Relaxed structures from a DFT study of a Ge dangling bond (backed by three Ge) near the interface of HfO2 on Ge(001)

They can include metastable forms and reference structures, such as a clean host or a free molecule. Learned potentials proposed many of the starting structures, and made any amorphous part.

A reaction's end (FGe88H4Hf37O86, net moment 1 μB), relaxed in r2SCAN:
216
Lattice="11.3521 0 0 0 11.3521 0 -0.0988 -0.4446 27.7928" pbc="T T T"
Ge 0.39 2.456 0.448
Ge 11.08 8.81 0.43
Ge 8.181 5.513 0.526
Ge 5.883 7.95 0.491
Ge 8.758 0.004 0.647
Ge 2.696 0.052 0.587
Ge 5.141 3.232 0.672
Ge 3.338 5.001 0.659
Ge 9.828 7.043 1.668
Ge 7.087 9.809 1.702
Ge 4.214 1.38 1.944
Ge 1.471 4.103 1.931
Ge 4.217 6.906 1.941
Ge 1.314 9.912 1.946
Ge 10.097 1.424 2.038
Ge 6.951 4.109 2.05
Ge 11.294 5.622 3.15
Ge 8.485 8.433 3.239
Ge 5.671 11.229 3.206
Ge 2.776 8.423 3.256
Ge 2.781 2.689 3.446
Ge 8.509 2.76 3.354
Ge 5.646 5.613 3.465
Ge 0.009 11.277 3.485
Ge 7.076 1.279 4.696
Ge 9.909 4.248 4.713
Ge 1.354 6.993 4.664
Ge 4.226 9.855 4.682
Ge 4.207 4.153 4.803
Ge 7.084 7.073 4.77
Ge 9.868 9.823 4.753
Ge 1.403 1.332 4.899
Ge 5.665 2.718 6.144
Ge 2.766 5.602 6.135
Ge 11.312 8.403 6.13
Ge 8.466 -0.089 6.156
Ge 11.296 2.808 6.187
Ge 8.494 5.645 6.172
Ge 5.63 8.468 6.159
Ge 2.848 11.241 6.213
Ge 4.26 1.339 7.615
Ge 9.867 1.356 7.579
Ge 1.376 4.22 7.597
Ge 7.059 4.18 7.556
Ge 4.178 7.032 7.552
Ge 9.912 7.034 7.614
Ge 1.371 9.819 7.575
Ge 7.053 9.883 7.586
Ge 5.663 -0.078 9.034
Ge 11.303 -0.083 8.975
Ge 2.803 2.786 8.986
Ge 8.481 2.8 9.005
Ge -0.03 5.618 9.033
Ge 5.596 5.598 8.954
Ge 2.76 8.408 9.017
Ge 8.498 8.498 8.998
Ge 7.03 7.06 10.31
Ge 1.357 1.364 10.367
Ge 7.083 1.369 10.421
Ge 4.17 4.226 10.444
Ge 9.928 4.194 10.446
Ge 4.184 9.851 10.387
Ge 1.332 7.037 10.502
Ge 9.917 9.887 10.49
Ge 8.498 5.73 11.718
Ge 2.761 -0.054 11.757
Ge 5.628 2.783 11.787
Ge 5.587 8.398 11.762
Ge 8.549 0.034 11.886
Ge -0.021 2.73 11.879
Ge 2.684 5.574 11.929
Ge -0.033 8.475 11.988
Ge 7.216 4.153 13.033
Ge 7.012 9.924 13.071
Ge 4.13 1.399 13.161
Ge 4.161 6.994 13.251
Ge 1.419 9.979 13.342
Ge 1.246 4.194 13.434
Ge 9.883 6.992 13.381
Ge 9.979 1.361 13.451
Ge 5.857 5.645 14.323
Ge 5.474 -0.148 14.43
Ge 8.941 3.29 14.538
Ge 8.164 8.368 14.524
Ge 3.142 8.781 14.6
Ge 2.591 2.545 14.699
Ge 10.69 5.1 14.75
O 6.748 7.219 14.723
Ge 0.22 0.13 14.945
O 4.352 10.026 15.239
O 1.542 1.275 15.539
H 6.283 0.511 15.56
O 8.01 3.076 15.995
O 3.505 2.845 16.148
O 5.783 5.233 16.053
O 2.549 8.465 16.204
O 2.982 5.637 16.344
O 8.009 8.792 16.255
O 10.906 10.712 16.347
F 10.419 2.145 16.545
O 8.446 5.913 16.688
Hf 6.574 7.123 16.866
O -0.046 7.925 17.062
O 4.95 8.07 17.204
O 8.079 0.446 17.396
O 4.328 0.55 17.364
Hf 1.803 6.908 17.366
Hf 7.364 4.201 17.489
O 5.657 3.041 17.625
Hf 3.925 4.384 17.553
Hf 4.012 9.818 17.552
O 2.096 10.656 17.553
Hf 2.418 1.334 17.743
O 0.234 5.554 17.686
Hf 6.224 1.123 17.934
H 10.412 4.012 17.955
Hf 9.834 6.786 18.144
Hf 0.286 9.739 18.058
Hf 8.163 9.837 18.123
O 2.169 3.354 18.151
O 6.116 10.281 18.204
Hf 9.761 1.491 18.298
O 5.871 5.643 18.412
O 7.671 7.688 18.519
O 0.528 1.133 18.652
O 8.075 2.659 18.815
O 10.516 3.521 18.787
O 2.747 5.694 18.899
O 1.88 8.322 18.863
O 9.856 10.925 18.857
O 8.398 5.191 18.997
O 9.865 8.669 18.961
Hf 0.971 4.487 19.33
O 3.959 9.891 19.57
O 5.794 0.973 19.846
O 2.888 1.158 19.787
O 4.244 3.775 19.882
O 10.507 6.185 19.971
Hf 6.872 6.429 19.96
O 0.59 10.197 20.069
O 7.775 10.157 20.116
Hf 9.104 3.9 20.474
O 6.017 8.152 20.512
Hf 5.759 10.235 20.549
O 10.097 1.734 20.613
Hf 0.963 0.927 20.671
Hf 2.423 9.084 20.732
O 1.22 2.979 20.753
Hf 4.458 2.08 20.885
Hf 3.48 5.434 20.873
Hf 9.647 10.104 20.856
O 1.382 5.522 21.066
O 7.941 5.376 21.346
O 3.41 7.371 21.296
O 5.441 5.77 21.483
O 10.534 4.363 21.806
O 9.483 8.366 21.832
Hf 10.957 6.635 21.909
O 4.204 9.55 22.021
O 2.011 10.842 21.984
O 8.125 2.976 22.061
O 0.874 8.286 22.09
O 10.861 -0.206 22.213
O 5.452 0.31 22.215
O 8.378 0.028 22.359
Hf 5.202 7.762 22.405
O 3.235 1.75 22.454
O 5.378 3.136 22.513
Hf 1.031 3.931 22.597
O 3.077 4.398 22.552
Hf 9.604 1.627 22.668
Hf 6.823 4.479 22.782
O 6.773 9.168 22.763
O 0.334 2.024 23.223
Hf 3.656 -0.139 23.274
O 9.572 6.406 23.427
O 6.792 6.657 23.389
Hf 0.636 9.849 23.385
O 0.716 5.752 23.54
Hf 8.401 8.143 23.689
Hf 6.803 -0.252 23.753
Hf 3.86 3.187 23.974
O 2.468 9.787 24.241
O 4.611 7.462 24.321
O 9.608 3.394 24.419
O 10.338 9.04 24.355
O 9.404 0.924 24.628
O 1.836 3.653 24.623
O 5.008 10.426 24.619
O 6.839 1.576 24.72
O 7.404 4.52 24.736
O 4.887 4.694 24.81
O 3.055 1.363 24.88
O 8.001 9.854 24.922
O 0.342 -0.198 25.059
Hf 1.073 1.708 25.13
Hf 9.392 5.342 25.108
Hf 6.084 6.272 25.303
Hf 1.472 5.712 25.448
O 8.133 6.983 25.494
Hf 8.365 2.39 25.637
Hf 3.682 8.845 25.561
Hf 9.763 10.569 25.583
O 2.208 7.499 25.755
O 11.035 5.702 26.191
O 11.139 2.389 26.602
O 5.251 7.803 26.642
O 2.639 4.856 26.868
H 0.298 8.013 26.903
O 8.543 0.562 26.973
O 8.652 4.088 26.966
H 5.514 2.399 27.051
O 3.381 9.956 27.214
O 1.544 0.854 27.574
O 6.689 6.029 27.605
O 9.877 9.752 27.587

A reaction's end (FGe88H4Hf37O86, net moment 1 μB), relaxed in r2SCAN:
216
Lattice="11.3521 0 0 0 11.3521 0 -0.0988 -0.4446 27.7928" pbc="T T T"
Ge 11.076 8.844 0.419
Ge 0.409 2.492 0.476
Ge 8.189 5.539 0.521
Ge 5.886 7.969 0.487
Ge 2.704 0.074 0.592
Ge 8.751 0.03 0.661
Ge 5.152 3.261 0.669
Ge 3.341 5.034 0.662
Ge 9.844 7.063 1.664
Ge 7.094 9.822 1.708
Ge 4.235 1.4 1.94
Ge 1.315 9.936 1.945
Ge 10.112 1.44 2.043
Ge 1.498 4.124 1.955
Ge 6.968 4.13 2.05
Ge 4.235 6.924 1.951
Ge 11.314 5.644 3.155
Ge 8.503 8.447 3.241
Ge 5.689 11.246 3.211
Ge 2.79 8.445 3.253
Ge 8.529 2.779 3.359
Ge 0.024 -0.057 3.495
Ge 2.811 2.704 3.457
Ge 5.668 5.629 3.472
Ge 7.105 1.286 4.7
Ge 9.938 4.262 4.717
Ge 1.383 7.008 4.668
Ge 4.248 9.866 4.684
Ge 4.24 4.164 4.814
Ge 7.111 7.084 4.776
Ge 9.89 9.832 4.759
Ge 1.429 1.345 4.905
Ge 5.702 2.727 6.149
Ge 2.798 5.614 6.141
Ge -0.007 8.415 6.133
Ge 8.492 -0.086 6.169
Ge -0.023 2.824 6.197
Ge 8.528 5.656 6.176
Ge 5.657 8.477 6.163
Ge 2.877 11.25 6.214
Ge 4.301 1.338 7.611
Ge 9.902 1.362 7.583
Ge 1.419 4.228 7.611
Ge 7.103 4.184 7.559
Ge 4.214 7.037 7.562
Ge 9.954 7.04 7.616
Ge 1.407 9.826 7.578
Ge 7.086 9.875 7.602
Ge -0.012 -0.078 8.975
Ge 5.696 -0.077 9.04
Ge 2.86 2.784 8.988
Ge 8.52 2.803 9.015
Ge 0.014 5.632 9.041
Ge 5.642 5.597 8.954
Ge 2.795 8.417 9.023
Ge 8.544 8.489 9.011
Ge 7.09 7.031 10.325
Ge 1.414 1.357 10.36
Ge 7.119 1.365 10.427
Ge 4.235 4.216 10.449
Ge 9.984 4.191 10.446
Ge 4.227 9.847 10.399
Ge 1.373 7.053 10.516
Ge 9.965 9.887 10.494
Ge 2.812 -0.046 11.774
Ge 5.681 2.764 11.82
Ge 8.545 5.683 11.754
Ge 5.667 8.405 11.751
Ge 8.589 0.032 11.883
Ge 0.058 2.739 11.863
Ge 2.763 5.59 11.9
Ge 0.013 8.5 12.01
Ge 7.299 4.084 13.111
Ge 7.05 9.941 13.082
Ge 4.18 1.38 13.195
Ge 4.251 6.99 13.2
Ge 10.041 1.374 13.41
Ge 1.337 4.22 13.39
Ge 9.912 7.009 13.371
Ge 1.493 9.984 13.367
Ge 5.906 5.607 14.286
Ge 5.492 -0.189 14.473
F 1.553 7.227 14.481
Ge 8.164 8.359 14.531
Ge 9.114 3.3 14.608
Ge 3.027 8.552 14.598
Ge 2.624 2.561 14.694
Ge 10.815 5.146 14.688
O 6.774 7.182 14.711
Ge 0.237 0.137 14.922
O 4.407 9.977 15.237
O 1.465 1.375 15.54
H 6.33 0.515 15.571
H 0.429 8.289 15.692
O 5.884 5.138 16.003
O 3.514 2.805 16.171
O 8.612 2.932 16.274
O 2.816 8.443 16.326
O 7.944 8.764 16.258
O 3.094 5.601 16.384
O 10.839 10.912 16.389
O 0.246 8.134 16.624
O 8.46 5.834 16.679
Hf 6.582 7.055 16.854
Hf 1.889 6.888 17.347
O 5.044 8.027 17.329
O 4.343 0.556 17.368
Hf 7.431 4.091 17.44
O 8.144 0.401 17.502
O 5.737 2.966 17.519
Hf 4.081 9.802 17.451
O 2.104 10.641 17.459
Hf 3.969 4.333 17.592
Hf 2.436 1.297 17.692
O 0.191 5.758 17.797
Hf 6.257 1.054 17.974
O 2.106 3.313 18.108
Hf 8.199 9.739 18.149
Hf 0.288 9.832 18.063
Hf 9.677 6.546 18.232
O 6.125 10.26 18.164
O 5.782 5.556 18.364
O 9.958 8.505 18.444
Hf 9.729 1.462 18.515
O 0.469 1.093 18.577
O 7.641 7.606 18.565
O 7.982 2.592 18.942
O 10.406 3.453 18.905
O 2.725 5.649 18.887
O 1.722 8.264 18.871
O 8.231 5.136 18.983
O 9.835 10.798 18.996
Hf 0.821 4.326 19.239
O 3.917 9.83 19.512
O 2.864 1.115 19.75
O 5.74 0.919 19.863
O 4.215 3.734 19.851
Hf 6.707 6.365 19.943
O 0.709 10.246 20.029
O 7.692 10.082 20.125
O 10.175 6.046 20.176
Hf 9.005 3.917 20.474
O 5.925 8.109 20.509
Hf 5.681 10.191 20.538
O 10.009 1.419 20.624
Hf 1.007 0.868 20.685
Hf 2.394 9.081 20.696
O 1.199 2.912 20.759
Hf 3.349 5.412 20.834
Hf 4.415 2.054 20.878
O 1.188 5.452 21.002
Hf 9.43 10.453 21.077
O 7.797 5.36 21.332
O 3.309 7.329 21.315
O 5.312 5.741 21.488
O 10.403 3.89 21.925
Hf 10.956 6.727 21.926
O 9.494 8.581 21.884
O 4.152 9.528 22.006
O 1.995 10.819 22.001
O 8.012 2.974 22.082
O 0.858 8.306 22.101
O 5.39 0.301 22.223
O 10.886 -0.141 22.359
O 8.302 0.172 22.388
O 3.157 1.736 22.433
Hf 5.124 7.735 22.397
O 5.307 3.103 22.49
O 3.003 4.381 22.518
Hf 0.983 3.884 22.599
O 6.722 9.196 22.736
Hf 9.657 1.866 22.773
Hf 6.724 4.468 22.79
Hf 3.612 -0.137 23.278
O 9.514 6.431 23.345
O 0.357 2.036 23.357
O 6.745 6.678 23.366
Hf 0.59 9.852 23.431
O 0.615 5.713 23.51
Hf 8.352 8.189 23.645
Hf 6.736 -0.216 23.766
Hf 3.823 3.191 23.95
O 4.575 7.471 24.327
O 2.424 9.831 24.286
O 9.544 3.395 24.427
O 10.312 9.046 24.419
O 9.322 0.976 24.629
O 1.844 3.678 24.649
O 4.969 10.413 24.623
O 7.376 4.536 24.739
O 4.888 4.71 24.716
O 6.732 1.598 24.767
O 3.092 1.378 24.887
O 7.962 9.887 24.889
O 0.297 -0.166 25.123
Hf 9.356 5.374 25.06
Hf 1.116 1.703 25.226
Hf 6.068 6.294 25.287
Hf 1.433 5.71 25.436
O 8.108 7 25.455
Hf 3.652 8.852 25.564
Hf 9.716 10.612 25.586
Hf 8.268 2.414 25.659
O 2.16 7.506 25.692
O 10.987 5.725 26.157
O 11.172 2.46 26.637
O 5.228 7.807 26.642
O 2.61 4.931 26.889
H 0.291 8.046 26.891
O 8.505 0.593 26.987
H 5.532 2.432 27.047
O 8.634 4.114 26.952
O 3.365 9.951 27.226
O 1.575 0.9 27.567
O 6.698 6.056 27.598
O 9.856 9.78 27.58

A reaction's end (FGe88H4Hf37O86, net moment 1 μB), relaxed in r2SCAN:
216
Lattice="11.3521 0 0 0 11.3521 0 -0.0988 -0.4446 27.7928" pbc="T T T"
Ge 0.302 2.421 0.478
Ge 8.13 5.498 0.541
Ge 5.846 7.936 0.506
Ge 11.107 8.719 0.476
Ge 2.614 0.032 0.627
Ge 5.081 3.209 0.638
Ge 3.256 4.962 0.629
Ge 8.805 11.224 0.7
Ge 9.805 6.996 1.691
Ge 7.061 9.769 1.721
Ge 4.172 1.364 1.933
Ge 1.42 4.071 1.94
Ge 4.158 6.876 1.912
Ge 6.893 4.072 2.033
Ge 1.28 9.88 1.999
Ge 10.058 1.378 2.083
Ge 11.266 5.591 3.168
Ge 8.463 8.4 3.248
Ge 5.644 11.22 3.195
Ge 2.758 8.398 3.27
Ge 2.748 2.665 3.444
Ge 8.459 2.735 3.354
Ge 5.6 5.592 3.44
Ge -0.011 11.255 3.526
Ge 7.039 1.262 4.698
Ge 9.877 4.221 4.71
Ge 1.33 6.973 4.668
Ge 4.213 9.839 4.678
Ge 4.175 4.137 4.79
Ge 7.05 7.044 4.756
Ge 9.838 9.799 4.761
Ge 1.388 1.319 4.912
Ge 8.446 -0.099 6.149
Ge 5.64 2.716 6.134
Ge 2.751 5.591 6.127
Ge 11.295 8.391 6.129
Ge 5.622 8.458 6.147
Ge 11.28 2.8 6.185
Ge 8.472 5.632 6.16
Ge 2.842 11.234 6.208
Ge 7.039 4.179 7.543
Ge 4.17 7.024 7.531
Ge 4.249 1.338 7.607
Ge 9.849 1.351 7.565
Ge 1.364 4.217 7.588
Ge 9.894 7.024 7.605
Ge 1.359 9.818 7.556
Ge 7.049 9.871 7.575
Ge 5.595 5.611 8.942
Ge 5.669 -0.074 9.006
Ge 11.293 -0.081 8.951
Ge 2.804 2.798 8.976
Ge 8.471 2.808 8.981
Ge -0.033 5.622 9.019
Ge 2.761 8.415 8.979
Ge 8.493 8.495 8.994
Ge 1.353 1.369 10.332
Ge 7.026 7.066 10.315
Ge 4.207 9.839 10.339
Ge 7.074 1.385 10.392
Ge 4.172 4.249 10.432
Ge 9.92 4.199 10.419
Ge 1.338 7.064 10.465
Ge 9.915 9.898 10.474
Ge 2.793 -0.055 11.673
Ge 8.509 5.736 11.709
Ge 8.531 0.048 11.85
Ge -0.019 2.742 11.837
Ge 5.633 2.801 11.766
Ge 5.589 8.418 11.764
Ge 2.703 5.637 11.898
Ge -0.019 8.492 11.961
Ge 7.232 4.153 13.026
Ge 4.132 1.381 13.093
Ge 6.999 9.965 13.067
Ge 1.229 4.269 13.337
Ge 4.172 7.029 13.277
Ge 1.533 9.95 13.265
Ge 9.973 1.371 13.395
Ge 9.894 7.027 13.36
Ge 5.891 5.675 14.295
Ge 5.483 -0.087 14.44
Ge 2.713 2.74 14.531
Ge 8.989 3.316 14.519
Ge 8.195 8.424 14.497
Ge 10.711 5.147 14.729
O 6.804 7.244 14.691
Ge 3.189 8.808 14.677
Ge 0.241 0.052 14.763
O 4.345 10.121 15.266
O 1.434 1.504 15.452
H 6.269 0.607 15.558
O 3.849 3.217 15.709
H 0.733 2.001 15.964
O 8.155 3.091 16.023
O 5.85 5.279 16.027
O 3.025 5.776 16.249
O 8.059 8.866 16.225
O 11.077 10.623 16.194
O 2.564 8.543 16.269
F 10.617 2.111 16.624
O 8.518 5.971 16.655
Hf 6.654 7.17 16.84
O -0.002 7.907 17.046
O 5.052 8.178 17.124
Hf 4.043 4.49 17.366
Hf 1.853 6.914 17.409
O 8.122 0.539 17.469
O 4.402 0.651 17.485
Hf 7.414 4.225 17.464
O 5.709 3.097 17.611
Hf 4.14 9.89 17.617
O 2.174 10.7 17.618
O 0.305 5.584 17.78
O 2.354 3.27 17.909
Hf 0.364 9.722 17.979
Hf 6.317 1.222 18.107
Hf 8.202 9.902 18.108
Hf 2.533 1.25 18.193
Hf 9.889 6.721 18.155
O 6.2 10.368 18.247
O 5.859 5.71 18.349
Hf 9.834 1.594 18.43
O 7.692 7.771 18.506
O 9.995 10.901 18.655
O 0.594 1.257 18.812
O 2.861 5.621 18.807
O 8.054 2.713 18.854
O 8.328 5.272 18.948
O 1.922 8.344 18.883
O 10.508 3.528 18.978
O 9.987 8.619 19.002
Hf 1.012 4.223 19.162
O 4.07 9.896 19.625
Hf 6.838 6.506 19.929
O 5.871 0.988 20.013
O 4.255 3.69 20.034
O 0.635 10.251 20.048
O 2.948 1.042 20.085
O 10.302 6.127 20.055
O 7.944 10.225 20.151
Hf 9.155 4.104 20.428
O 6.031 8.218 20.539
O 10.076 1.512 20.681
Hf 2.459 9.132 20.74
Hf 9.869 9.913 20.698
Hf 5.893 10.283 20.724
O 1.275 2.911 20.778
Hf 3.432 5.402 20.828
Hf 0.838 0.913 20.936
O 1.33 5.405 20.89
Hf 4.523 2.07 21.12
O 7.936 5.551 21.319
O 3.371 7.371 21.261
O 5.408 5.796 21.437
O 9.43 8.322 21.843
O 10.499 4.364 21.921
Hf 10.897 6.602 21.928
O 8.09 3.116 21.963
O 0.806 8.279 21.984
O 4.146 9.58 22.07
O 1.917 10.836 22.11
O 10.725 10.95 22.267
O 5.34 0.351 22.375
Hf 5.121 7.789 22.393
Hf 1.011 3.93 22.538
O 8.068 0.332 22.563
O 3.187 1.796 22.602
O 3.053 4.471 22.607
Hf 9.428 1.691 22.677
O 5.353 3.183 22.724
Hf 6.812 4.57 22.708
O 6.696 9.289 22.731
O 0.302 1.929 23.064
Hf 3.553 -0.131 23.395
O 9.515 6.393 23.449
O 6.719 6.753 23.356
Hf 0.585 9.72 23.414
O 0.764 5.818 23.471
Hf 8.336 8.153 23.662
Hf 6.699 -0.201 23.932
Hf 3.738 3.267 24.086
O 2.429 9.659 24.244
O 4.547 7.483 24.316
O 9.487 3.373 24.425
O 10.306 8.928 24.405
O 1.65 3.627 24.59
O 9.61 0.911 24.677
O 7.255 4.659 24.651
O 4.888 10.452 24.751
O 7.996 9.865 24.911
O 2.849 1.349 24.964
O 6.954 1.526 25.015
O 4.684 4.749 25.039
O 0.374 -0.326 25.096
Hf 0.868 1.657 25.052
Hf 9.241 5.35 25.113
Hf 5.996 6.294 25.288
Hf 1.376 5.683 25.423
O 8.052 7.025 25.491
Hf 3.607 8.804 25.619
Hf 9.786 10.483 25.603
Hf 8.568 2.255 25.819
O 2.167 7.427 25.84
O 10.93 5.689 26.128
O 10.96 2.298 26.633
O 5.215 7.812 26.665
O 2.42 4.72 26.883
O 8.633 0.428 27.027
H 5.46 2.36 27.029
O 8.569 4.088 26.951
H 0.388 7.91 26.987
O 3.274 9.92 27.258
O 1.423 0.802 27.637
O 6.662 6.033 27.626
O 9.898 9.632 27.612

A reaction's end (FGe88H4Hf37O86, net moment 1 μB), relaxed in r2SCAN:
216
Lattice="11.3521 0 0 0 11.3521 0 -0.0988 -0.4446 27.7928" pbc="T T T"
Ge 0.318 2.402 0.479
Ge 8.132 5.496 0.541
Ge 5.841 7.927 0.497
Ge 11.114 8.723 0.464
Ge 2.626 0.016 0.64
Ge 5.101 3.203 0.629
Ge 3.27 4.956 0.602
Ge 8.805 11.228 0.703
Ge 9.821 6.99 1.677
Ge 7.073 9.754 1.714
Ge 4.196 1.353 1.924
Ge 1.444 4.059 1.924
Ge 4.17 6.859 1.914
Ge 6.91 4.06 2.037
Ge 1.291 9.863 2.005
Ge 10.076 1.368 2.086
Ge 11.291 5.581 3.15
Ge 8.485 8.388 3.241
Ge 5.668 11.209 3.19
Ge 2.777 8.382 3.272
Ge 2.776 2.659 3.434
Ge 8.481 2.725 3.359
Ge 5.62 5.58 3.443
Ge 0.009 11.245 3.53
Ge 7.07 1.237 4.7
Ge 9.911 4.216 4.701
Ge 1.354 6.95 4.664
Ge 4.241 9.827 4.672
Ge 4.203 4.118 4.791
Ge 7.082 7.03 4.755
Ge 9.863 9.782 4.759
Ge 1.424 1.307 4.907
Ge 5.677 2.697 6.131
Ge 2.78 5.571 6.129
Ge 5.657 8.449 6.146
Ge 11.327 8.375 6.124
Ge 11.313 2.789 6.174
Ge 8.516 5.626 6.163
Ge 2.883 11.22 6.21
Ge 8.472 11.22 6.16
Ge 9.889 1.33 7.546
Ge 7.093 4.153 7.527
Ge 4.209 7.009 7.519
Ge 1.401 9.791 7.548
Ge 4.301 1.315 7.613
Ge 1.395 4.193 7.589
Ge 9.932 7.029 7.617
Ge 7.08 9.839 7.603
Ge -0.018 -0.102 8.934
Ge 5.655 5.595 8.915
Ge 5.723 -0.09 9.04
Ge 2.852 2.774 8.973
Ge 8.515 2.772 8.977
Ge 0.008 5.614 9.017
Ge 2.812 8.397 8.986
Ge 8.53 8.474 9.051
Ge 1.413 1.311 10.308
Ge 7.076 6.994 10.349
Ge 7.126 1.383 10.432
Ge 4.25 4.233 10.387
Ge 9.954 4.184 10.392
Ge 4.26 9.811 10.358
Ge 1.389 7.042 10.463
Ge 9.953 9.941 10.504
Ge 2.832 -0.097 11.717
Ge 0.052 2.729 11.764
Ge 5.715 2.843 11.785
Ge 8.455 5.551 11.786
Ge 5.659 8.389 11.791
Ge 2.827 5.622 11.858
Ge 0.011 8.487 11.933
Ge 8.607 0.11 11.969
Ge 4.218 1.381 13.053
Ge 7.068 9.943 13.102
Ge 7.408 3.865 13.247
Ge 1.439 4.123 13.197
Ge 9.842 7.033 13.229
Ge 4.277 6.968 13.299
Ge 1.546 9.887 13.278
Ge 10.169 1.503 13.49
Ge 6.03 5.55 14.309
Ge 5.503 -0.121 14.423
Ge 11.075 5.34 14.426
Ge 8.222 8.381 14.547
Ge 2.784 2.573 14.609
O 6.852 7.181 14.694
Ge 3.224 8.737 14.701
Ge 0.493 0.14 14.87
O 4.293 10.14 15.216
F 0.893 6.433 15.284
Ge 10.194 3.228 15.384
O 1.786 1.3 15.521
H 6.26 0.553 15.574
O 3.85 3.252 15.757
O 5.965 5.204 16.049
H 0.077 2.74 16.17
O 11.055 10.825 16.245
O 2.556 8.558 16.289
O 8.071 8.829 16.264
O 3.201 5.866 16.379
O 8.947 2.976 16.612
O 8.507 5.945 16.679
Hf 6.589 7.129 16.849
O 5.072 8.265 16.995
O 11.2 7.993 17.109
O 4.3 0.658 17.443
Hf 7.529 4.191 17.439
Hf 4.037 4.476 17.448
Hf 1.762 6.904 17.358
O 7.992 0.554 17.495
O 5.806 3.092 17.525
Hf 4.057 9.905 17.583
O 2.084 10.651 17.637
O 0.187 5.617 17.797
O 2.263 3.319 17.898
Hf 2.344 1.27 17.978
Hf 0.24 9.768 18.011
Hf 6.189 1.206 18.11
Hf 8.094 9.885 18.146
Hf 9.805 6.788 18.186
O 6.091 10.36 18.279
O 5.71 5.759 18.361
Hf 9.651 1.618 18.526
O 7.608 7.747 18.52
O 0.426 1.306 18.644
O 9.856 10.92 18.651
O 2.716 5.633 18.831
O 1.781 8.31 18.886
O 7.945 2.702 19.047
O 10.399 3.533 18.996
O 8.195 5.259 18.97
Hf 0.921 4.249 19.148
O 9.856 8.667 19.09
O 3.962 9.869 19.595
O 2.792 1.087 19.929
O 4.185 3.722 19.924
Hf 6.717 6.482 19.938
O 5.715 0.982 20.003
O 0.53 10.302 20.047
O 10.168 6.144 20.082
O 7.81 10.251 20.168
Hf 9.046 4.118 20.466
O 5.95 8.209 20.545
O 10.002 1.404 20.658
O 1.167 2.925 20.743
Hf 2.362 9.11 20.709
Hf 9.738 10.017 20.745
Hf 5.757 10.273 20.694
Hf 3.332 5.427 20.801
Hf 0.826 0.914 20.9
O 1.222 5.425 20.901
Hf 4.363 2.088 21.02
O 7.806 5.515 21.341
O 3.291 7.372 21.267
O 5.302 5.788 21.453
O 10.414 4.363 21.931
Hf 10.838 6.625 21.92
O 9.378 8.385 21.876
O 8.046 3.09 22.031
O 0.758 8.275 21.98
O 4.093 9.571 22.044
O 1.877 10.82 22.071
O 10.701 10.962 22.316
O 5.287 0.348 22.362
Hf 5.056 7.773 22.402
O 3.074 1.763 22.524
Hf 0.924 3.938 22.524
O 2.972 4.428 22.541
O 8.087 0.249 22.555
O 5.258 3.139 22.641
Hf 9.396 1.662 22.695
Hf 6.713 4.524 22.736
O 6.63 9.256 22.764
O 0.249 1.929 23.029
Hf 3.506 -0.143 23.365
O 9.46 6.404 23.434
O 6.66 6.728 23.362
Hf 0.54 9.71 23.413
O 0.704 5.819 23.475
Hf 8.281 8.158 23.666
Hf 6.65 -0.221 23.899
Hf 3.668 3.237 24.023
O 2.396 9.652 24.226
O 4.493 7.465 24.324
O 9.507 3.373 24.449
O 10.276 8.915 24.426
O 1.6 3.625 24.57
O 9.619 0.923 24.688
O 7.245 4.628 24.662
O 4.844 10.448 24.74
O 2.802 1.351 24.909
O 4.679 4.716 24.916
O 7.965 9.876 24.914
O 6.966 1.519 24.957
Hf 0.805 1.654 25.02
O 0.354 -0.337 25.102
Hf 9.219 5.35 25.097
Hf 5.967 6.276 25.279
Hf 1.34 5.684 25.415
O 8.006 7.013 25.489
Hf 3.573 8.804 25.61
Hf 9.76 10.477 25.604
Hf 8.546 2.261 25.817
O 2.116 7.437 25.828
O 10.9 5.692 26.136
O 10.965 2.287 26.642
O 5.181 7.785 26.66
O 2.455 4.739 26.849
O 8.611 0.435 27.032
H 5.498 2.355 27.024
O 8.56 4.084 26.953
H 0.403 7.929 26.974
O 3.276 9.902 27.266
O 6.65 6.016 27.631
O 9.897 9.636 27.611
O 1.433 0.778 27.652
